{"formula": "amorphous indium zinc oxide with an atomic In:Zn ratio of 2:1", "case": "O atom (bonded to 3 In and 1 Zn at 1.95 to 2.33 Å), no defects, quench #6", "xc": "r²SCAN with semicore states", "remark": "such values missed their lab check; a learned potential made the glass", "quadrupole coupling C_Q of ¹⁷O [MHz]": 1.35}
{"formula": "Pd at the Σ5 (001) twist grain boundary in fcc Cu", "case": "one solute atom per 0.64 nm²", "xc": "r²SCAN", "remark": "not checked against measurements", "free-surface segregation energy from a substitutional site in bulk Cu (negative if bound) (solute at its most stable site on either fracture surface) [eV]": -0.12}
{"formula": "bond-breaking step Al(C2H5)2Cl* → Al(C2H5)Cl* + C2H5* on the Al/Cu-terminated (101) slab of θ-CuAl2", "xc": "RPBE//rev-vdW-DF2", "remark": "this method puts whole depositions too far uphill", "reaction energy (each species adsorbed separately) [eV]": -0.07}
{"formula": "germanium", "case": "C_Ge–C_Ge complex, μ_tot(q = 0) = 0 μB, μ_tot(q = -1) = 1 μB", "xc": "r²SCAN", "remark": "the pair isn't bound at some charges; one vibration describes it poorly; such barriers missed their lab check, and real ones can be far lower", "classical capture barrier from the configuration-coordinate curves (hole capture at charge -1) [eV]": 0.17}
{"formula": "gaseous MgI", "case": "name: magnesium monoiodide", "xc": "binary-encounter-Bethe (BEB) theory on G0W0 levels//ωB97X-D3(BJ)", "remark": "this method missed its lab check", "peak total electron-impact ionization cross section [Å²]": 9.85}
{"formula": "Cl2/fluorinated rutile-SnO2(110) (F_t 4.7 nm⁻², F_br 4.7 nm⁻²)", "case": "molecular adsorbate, areal density 0.78 nm⁻²", "xc": "RPBE-D3//r²SCAN+rVV10", "remark": "not checked against measurements; the gap nearly closes, so it's sensitive to the cell and method; depends on the slab's thickness", "adsorption energy (negative if bound) [eV]": -0.24}
{"formula": "F absorbed interstitially just beneath the Ti5Si3(0001) surface with Si/Ti termination", "case": "F in its lowest-energy position at 2.15–4.3 Å depth, 2.1 atoms nm⁻²", "xc": "RPBE on rescaled rev-vdW-DF2 geometries", "remark": "the same calculation in rev-vdW-DF2 missed its lab check on pure metals", "absorption energy (F taken from gaseous HF minus ½ H2, negative if exothermic) [eV]": -0.79}
{"formula": "F_O in a-In2O3", "case": "O site initially coordinated by four In (2.10, 2.18, 2.21, 2.22 Å), Fermi level at the CBM, chemical potentials from ½F2 and ½O2", "xc": "HSE06 (relaxed in HSE06)", "remark": "a learned potential made the glass; not checked against measurements; one site in one model", "formation energy (charge +1) [eV]": -1.53}
{"formula": "a shorted capacitor of tetragonal (P4mm) PbTiO3 (001) on SrO-ended SrRuO3(001) and under Pd(001)", "case": "17 cation planes thick, ending in TiO2, cubic perovskite SrRuO3 and fcc Pd strained to fit the film, abrupt single-domain model", "xc": "r²SCAN+rVV10", "remark": "not checked against measurements; sensitive to spin; a band edge is near the Fermi level in r2SCAN+rVV10, so carriers may spill into the film; carriers spilled into the film in r2SCAN+rVV10, so barriers and fields reflect a pinned band edge, not the interface", "difference between the polarities in the two interfaces' mean electron barrier (polarized up minus down) [eV]": 0.45}
{"formula": "carbon", "sg": "Fd-3m", "case": "Mg_C–Ge_C complex, μ_tot(q = 0) = 0 μB, μ_tot(q = -1) = 1 μB", "xc": "HSE06", "remark": "it has rearranged away from the named sites; such values missed their lab check", "emission width at 0 K (hole capture at charge -1) [eV]": 0.50}
{"formula": "NiSi", "sg": "Pnma", "case": "C-C pair (C off-centre on a vacant Ni site), MnP type structure, 96-site supercell, 5.11 Å apart, on lattice sites 4.08 Å apart, sharing no host neighbours, each C beside 4 Si and 1 Ni", "xc": "PBEsol on rescaled r²SCAN geometries", "remark": "not checked against measurements; may include binding to the vacancy beside C; the interaction reaches far, so further shells and periodic images may matter", "binding energy (positive if they attract) [eV]": 0.156}
{"formula": "monoclinic zirconium oxide", "sg": "P2_1/c", "case": "Hf_Zr–Ca_Zr complex, net charge -2 e", "xc": "r²SCAN", "remark": "such values missed their lab check", "initial-state O 1s binding-energy shift from the perfect crystal (one atom 3.0 Å from the defect's centre, the lower in value of 2 sorts there) [eV]": -0.70, "initial-state O 1s binding-energy shift from the perfect crystal (one atom 3.0 Å from the defect's centre, the higher in value of 2 sorts there) [eV]": -0.35, "initial-state O 1s binding-energy shift from the perfect crystal (one atom 3.4 Å from the defect's centre) [eV]": -0.88, "initial-state O 1s binding-energy shift from the perfect crystal (one atom 3.9 Å from the defect's centre) [eV]": -0.35, "initial-state O 1s binding-energy shift from the perfect crystal (one atom 4.0 Å from the defect's centre) [eV]": -0.26, "initial-state O 1s binding-energy shift from the perfect crystal (mean over 2 atoms 4.1 Å from the defect's centre) [eV]": -0.72}
{"formula": "the gas-phase dissociative ionization e⁻ + TePhCl → TeCl⁺ + Ph + 2 e⁻", "xc": "ωB97M-V//ωB97X-D3(BJ)", "remark": "not checked against measurements", "thermochemical threshold energy at 0 K [eV]": 11.57}
{"formula": "wurtzite AlN", "sg": "P63mc", "case": "B on Al's site next to Y on Al's site, charge -1, Cs symmetry, atom: the defect's B, with 3 N and 2 Al as neighbours", "xc": "r²SCAN", "single-atom (Einstein) wavenumber (stiffest axis, with all other atoms held) [cm-1]": 813, "single-atom (Einstein) wavenumber (middle axis, with all other atoms held) [cm-1]": 712, "single-atom (Einstein) wavenumber (softest axis, with all other atoms held) [cm-1]": 554}
{"formula": "reaction Al(dmap)Cl2* → AlCl2* + dmap* on Al/Cu-terminated η2-CuAl(001) (axes b < c < a)", "case": "dmap: 1-dimethylamino-2-propoxide", "xc": "RPBE//rev-vdW-DF2", "remark": "this method puts whole depositions too far uphill", "reaction energy (each species adsorbed separately) [eV]": 0.35}
{"formula": "polar orthorhombic (Pca21) Hf0.5Zr0.5O2 with N on 3.12% of the anion sites and F on 3.12% of the anion sites", "case": "stress-free, one quasi-random Hf16Zr16O60N2F2 cell, uniform polarization reversal with the polar and spacer layers swapping roles", "xc": "r²SCAN+rVV10", "remark": "this method missed its lab check; real films switch at far lower fields", "intrinsic coercive field from the path's steepest slope (forward) [MV/cm]": 14.6, "intrinsic coercive field from the path's steepest slope (backward) [MV/cm]": 7.6}
{"formula": "zinc-blende ZnS(110), with one H2S for each top Zn, a third of them split into SH and H", "case": "reaction S-H* + ZnEt2 → S-ZnEt* + C2H6 (first ligand exchange), 1.22 nm² cell", "xc": "HSE06-D3(BJ)//r²SCAN+rVV10", "remark": "r2SCAN+rVV10 missed its lab check on barriers; the reference surface relaxed to a lower form", "activation barrier (from the adsorbed state) [eV]": 0.30, "transition-state energy (relative to the separated reactants) [eV]": -0.48, "reverse barrier (from the adsorbed products) [eV]": 2.14, "overall barrier (largest rise from any state to a later one, desorption included) [eV]": 0.30}
{"formula": "loss of one H atom from adsorbed H2O to the Mo(110) surface, leaving OH* and H*, at a PF3 precoverage of 3.6 per nm²", "case": "surface cell area 1.12 nm²", "xc": "rev-vdW-DF2", "remark": "not checked against measurements", "reaction energy (each species adsorbed separately) [eV]": -1.23}
{"formula": "interstitial H in amorphous Al-Sn-Zn oxide (Al:Sn:Zn = 1:2:4)", "case": "mean over sites", "xc": "HSE06", "remark": "a learned potential made the glass; not checked against measurements; leaves out levels buried in the valence band, so may be too shallow; some of its traps are shallow in r2SCAN, and may ionise in a larger cell", "filled Kohn-Sham defect level relative to the conduction band minimum (charge -1, as a hydroxyl beside two trapped electrons) [eV]": -1.33}
{"formula": "H/Ru(0001) (1 ML, fcc hollow)", "case": "surface Ru atom (bonded to 3 H and 9 Ru, and to Si of the adsorbate; 0.2 Å above the adsorbate-free surface's top heavy atom; one of 2 alike) beside intact adsorbed SiH3, surface coverage 0.99 nm⁻²", "xc": "RPBE ΔSCF on r²SCAN+rVV10 geometries", "remark": "its lab check passed, but had no case like this; a bond of the surface opens", "core-level Ru 3d5/2 binding energy (from the Fermi level, calibrated to one measured line) [eV]": 280.02, "core-level Ru 3d5/2 binding-energy shift (relative to the substrate's own line) [eV]": 0.02}
{"formula": "SiH3Cl adsorbed on Si-terminated CoSi2(111) precovered with 0.7 iPr-dad per nm²", "case": "1.49 nm² cell, iPr-dad: 1,4-diisopropyl-1,4-diazabutadiene", "xc": "r²SCAN+rVV10//rev-vdW-DF2", "remark": "the same calculation in rev-vdW-DF2 missed its lab check on clean surfaces", "adsorption energy (negative if bound) [eV]": -0.39}
{"formula": "disilicon dinitride oxide", "case": "Si recoil, sinoite structure, c < b < a, PKA with 3 N and 1 O nearest neighbours, 200 atoms at 0 K, launch direction [0.4 -1 0.14] lying 32° from the nearest bond, closest pass 0.5 Å to the Si atom 3.0 Å ahead, a single trajectory at a recoil energy of 56.3 eV", "xc": "r²SCAN molecular dynamics", "distance of the struck atom from its site (at 36.96 fs) [Å]": 2.33, "distance of the struck atom from its site (at 55.3 fs) [Å]": 2.62, "distance of the struck atom from its site (at 83.28 fs) [Å]": 2.36, "distance of the struck atom from its site (at 123.46 fs) [Å]": 1.56, "distance of the struck atom from its site (at 184.81 fs) [Å]": 1.53, "distance of the struck atom from its site (at 275.46 fs) [Å]": 1.20}
{"formula": "amorphous indium gallium oxide with an atomic In:Ga ratio of 1:1", "case": "Ga atom (neighbours O at 1.84, 1.89, 1.91 and 2.24 Å; H at 1.66 Å; nearest metal Ga at 2.98 Å; 1.66 Å from the defect) at an O vacancy holding one H (charge +1; as H on metal; the missing O was bonded to 2 In and 1 Ga; nearest metals Ga at 1.7 Å, In at 2.2 Å, In at 2.3 Å, In at 3.6 Å and In at 3.7 Å)", "xc": "HSE06 on r²SCAN geometries", "remark": "such values missed their lab check; a learned potential made the glass", "quadrupole coupling C_Q of ⁷¹Ga [MHz]": -16.6, "field-gradient asymmetry η": 0.76}
{"formula": "gaseous NbCl5(SMe2)", "case": "name: pentachloro(dimethyl sulfide)niobium", "xc": "ωB97X-D3(BJ)", "Hirshfeld charge on the Nb atom [e]": 0.67, "least positive Hirshfeld charge on one Cl atom [e]": -0.20, "most positive Hirshfeld charge on one Cl atom [e]": -0.13, "Hirshfeld charge on the dimethyl sulfide ligand [e]": 0.23}
{"formula": "C diffusion along the Σ3 (112)[1-10] symmetric tilt grain boundary in fcc Rh", "xc": "RPBE", "remark": "the same calculation in r2SCAN missed its lab check", "segregation energy from its most stable site in bulk Rh (negative if bound) [eV]": -0.33}
{"formula": "yttrium aluminum garnet (Y3Al5O12)", "case": "Cr_Al center, at the 16a Wyckoff position with 6 O nearest neighbours, average distance 1.92 Å", "xc": "r²SCAN with HSE06 band edges", "remark": "this method missed its lab check on levels", "zero phonon line (electron capture at charge +1) [eV]": 4.20, "relaxation energy (electron capture at charge +1) [eV]": 0.96, "mean phonon energy (electron capture at charge +1) [meV]": 86, "lower bound on the Huang Rhys factor (electron capture at charge +1)": 11.2, "classical barrier to nonradiative capture (electron capture at charge +1) [eV]": 2.72, "emission width at 300 K (electron capture at charge +1) [eV]": 0.70}
{"formula": "amorphous indium zinc oxide with an atomic In:Zn ratio of 1:1", "case": "O atom (bonded to 2 In and 2 Zn; 3.27 Å from the defect) (the lower in coupling of 2 such) at an O vacancy with one H 4.2 Å away (charge +1; as H on metal; the missing O was bonded to 3 In and 1 Zn; the metals nearest to the vacant site are In at 2.0 Å, In at 2.3 Å, In at 2.5 Å, Zn at 2.6 Å and Zn at 2.6 Å)", "xc": "r²SCAN", "remark": "such values missed their lab check; a learned potential made the glass; the sign means little, as η is near 1", "quadrupole coupling C_Q of ¹⁷O [MHz]": 1.77, "field-gradient asymmetry η": 0.97}
{"formula": "Si–Si bond rupture in aqueous medium with F⁻ as the etching species (silicon represented by the cluster Si(SiH3)F2–SiH3)", "case": "associative attack at 1 molar etchant, with 2 more water molecules included explicitly", "xc": "PBE0-D3(BJ)/SMD//B3LYP-D4", "remark": "this method missed its lab check", "Gibbs energy of the reactant complex relative to the separated reactants (25 °C) [kJ/mol]": 22.9, "Gibbs energy of the first transition state relative to the separated reactants (Si-F forms, 25 °C) [kJ/mol]": 29.2, "Gibbs energy of the first intermediate relative to the separated reactants (adduct, 25 °C) [kJ/mol]": -19.8, "Gibbs energy of the second transition state relative to the separated reactants (Si-O forms and Si-Si breaks, 25 °C) [kJ/mol]": 43.8, "Gibbs energy of the second intermediate relative to the separated reactants (with the bond broken and a new group on the center, 25 °C) [kJ/mol]": 37.2, "Gibbs energy of the third transition state relative to the separated reactants (2 H transfers, 25 °C) [kJ/mol]": 31.7}
{"formula": "gaseous ZnMe(OSiH3)", "case": "name: methyl(siloxo)zinc", "xc": "binary-encounter-Bethe (BEB) theory on G0W0 levels//ωB97X-D3(BJ)", "remark": "not checked against measurements", "electron energy at the peak of the ionization cross section [eV]": 82}
{"formula": "the gas-phase protolysis RhH(CO)4 + CH3SH → Rh(CH3S)(CO)4 + H2", "xc": "r²SCAN-D4//ωB97X-D3(BJ)", "remark": "the same calculation in ωB97M-V missed its lab check on transition metals' reaction enthalpies", "reaction enthalpy at 298 K [kJ/mol]": 9.5}
{"formula": "amorphous In-Zn oxide (In:Zn = 1:3)", "case": "O atom (bonded to 1 In and 3 Zn at 1.95 to 2.14 Å), defect-free, quenched sample 6", "xc": "LAK on r²SCAN geometries", "remark": "such values missed their lab check; a learned potential made the glass", "quadrupole coupling C_Q of ¹⁷O [MHz]": -2.31}
{"formula": "amorphous In-Ga-Zn oxide (In:Ga:Zn = 2:3:1)", "case": "Zn atom (bonded to 3 O; to 4 O without the defect; 1.77 Å from the defect) at an O vacancy with one H 3.0 Å away (charge -1; as H on metal; the missing O was bonded to 2 Ga and 1 Zn; the metals nearest to the vacant site are Zn at 1.8 Å, In at 2.0 Å, In at 2.5 Å, Ga at 3.3 Å and Ga at 3.5 Å)", "xc": "LAK on r²SCAN geometries", "remark": "such values missed their lab check; a learned potential made the glass; metals trap two of the electrons, and in HSE06 such forms are almost never as stable as charge +1; includes a lasting rearrangement of the glass", "quadrupole coupling C_Q of ⁶⁷Zn [MHz]": 24.7}